First-principles data

MgBe2N2 (P-3m1) by r2SCAN meta-GGA -> magnetic moment 0.00 μB per atom
Ga2GeS5 (Imm2), temperature: 300 by r2SCAN meta-GGA -> relative weight of four-phonon processes in the scattering of heat-conducting phonons at 300 K (r2SCAN Boltzmann transport) 12 %, phonon mean free path at which the normalized cumulative κL reaches 0.5 (BTE with r2SCAN, T = 300 K) 53.7 nm
ErYbMg2 (P4/mmm) by r2SCAN meta-GGA (remark: 4f moments left out) -> magnetic moment 0.10 μB per atom
Li4CuBeSi2 (P-6m2) by isotropic Eliashberg theory in r2SCAN -> superconducting critical temperature Tc from the isotropic Eliashberg equations 0.0 K
CoCr2N3 (P3m1) by r2SCAN meta-GGA -> theoretical density 6.67 g/cc, decomposition energy ΔEd (compound minus competing phases) 189 meV/atom, energy of cohesion 4.73 eV atom⁻¹, density of states at the Fermi energy 0.07 per eV per atom
CuTe (P4/nmm) by r2SCAN+rVV10 -> theoretical density 7.00 g/cc, energy of cohesion 3.39 eV atom⁻¹, density of states at the Fermi energy 0.506 per eV per atom [lab value: CuTe (Pmmn): cohesive energy = 578 kJ/mol (heats of formation); CuTe (orthorhombic, Pmmn): density = 7.09 g/cm³ (298 K)]
In2TeSe2 (Cm) by r2SCAN+rVV10, averaged at 300 K -> mean hole effective mass mh* 1.541 mₑ
NaBe2As2 (I4/mmm), wavelength: 633, thickness: 10 by DFT (PBEsol) -> polarization contrast in reflectance at 633 nm 54 points
BaHCl (P4/nmm) by HSE06 hybrid DFT -> calculated energy band gap 4.46 eV
LaY4Co4 (P-3m1) by DFT (PBEsol) -> calculated energy band gap 0.00 eV
Zn2NBr (I-42d) by at 0 K, r2SCAN -> largest clamped electro-optic coefficient 8.05 pm/V, maximum clamped electro-optic figure of merit n³r 90.7 pm/V, maximum clamped n³r/ε (ε along the applied field) 5.93 pm/V
Cs2K4HgS3 (R3m), gap: HSE06, wavelength: 589, thickness: 500 by an independent-particle absorption spectrum (r2SCAN+rVV10, shifted to HSE06's gap) -> calculated absorption onset relative to the band gap 0.00 eV, variation of the optical absorption onset with polarisation 0.00 eV, optical absorption coefficient α at 589 nm 3.03 per μm, maximum theoretical power conversion efficiency (PCE) of a solar absorber layer 500 nm thick 25.1 %, real part of the complex refractive index at 589 nm 2.14, birefringence Δn at 589 nm 0.236
RbHSe (Pmc21) by r2SCAN+rVV10 -> magnetic moment 0.00 μB per atom
AuCrS2 (R-3m) by r2SCANh -> electronic band gap (r2SCANh hybrid meta-GGA) 1.82 eV, r²SCANh direct–fundamental gap difference 0.73 eV
CaCd2As2 (P-3m1) by r2SCAN+rVV10 -> calculated smallest direct gap 0.78 eV
In3Sb2Te3 (R-3m) by r2SCAN+rVV10, from the optical spectrum -> intraband plasma energy ħω_p 5.35 eV
Ca3Au6Ga5 (Immm) by PBEsol, at 300 K with vibrations -> vibrationally corrected PBEsol equilibrium volume at 300 K 19.51 Å³ per atom
CsI2Br (Cmc21) by r2SCAN+rVV10 -> calculated smallest direct gap 1.88 eV
Li4AgCl5 (I4/mmm) by r2SCAN+rVV10 -> DOS effective mass of electrons mde 0.77 mₑ, smallest principal value of the conduction-band effective mass tensor 0.40 mₑ, largest principal value of the conduction-band effective mass tensor 5.93 mₑ, interband spacing to the next-higher band at the electron band edge 2.45 eV, hole DOS mass 1.89 mₑ, lowest hole effective mass in any crystal direction 0.40 mₑ
YZnGa (P-3m1) by r2SCAN meta-GGA -> ΔHf -0.62 eV atom⁻¹
Ba2PdTiO6 (P3m1) by HSE06 hybrid DFT -> magnetic moment 0.00 μB per atom
MgIn2 (I41/amd) by r2SCAN meta-GGA -> theoretical density 5.91 g/cc, energy of cohesion 2.26 eV atom⁻¹, density of states at the Fermi energy 0.384 per eV per atom
Li2CoO3 (Fddd) by derived from harmonic phonons (r2SCAN+U, with PBEsol+U's Born charges) -> harmonic volumetric heat capacity at 298 K (r2SCAN+U) 3.70 MJ/(m³·K)
TlSnF3 (P4/nmm) by r2SCAN+rVV10 -> average volume per atom 18.6 Å³ per atom